Simulation summary

| Formula | Symmetry | System | Theory | Result |
|---|---|---|---|---|
| CoCu | P4/nmm, No. 129 | - | PET-OMat-S (machine-learned potential) | ΔEf 0.1 eV/atom |
| HfTiSi2O8 | I-4m2, No. 119 | (001) in-plane biaxial strain of +1.2% | HSEsol | theoretical bandgap 4.0 eV |
| VMnNi6 | Pmm2, No. 25 | - | GGA-PBEsol | longest Ni–X distance (X = first-shell neighbor) 2.514 Å |
| HfNbSi2C4 | P3m1, No. 156 | -0.75% uniaxial strain parallel to [0001] | GGA-PBEsol | theoretical bandgap 0.0 eV |
| RbPbI3 | Pm-3m, No. 221 | at 2 GPa | DFT-LDA | volume per atom 42 Å³/atom |
| Y2AlN3 | R3, No. 146 | - | HSE06@PBE | theoretical Eg (direct) 3.647 eV |
| BaSrBi | Imm2, No. 44 | (100) in-plane biaxial strain of -2.4% | AM05 | volume per atom 40 Å³/atom |
| γ-HAlO2 | Cmc21, No. 36 | (010) in-plane biaxial strain of +1.6% | PBE+D3(BJ) | electron effective mass m* 0.41 m_e |